DFT results

Ti₂FeRuAl₄ (#115) by HSE => enthalpy of mixing ΔH_mix from the F4̄3m end members TiRuAl₂ and TiFeAl₂ 1.421 meV atom⁻¹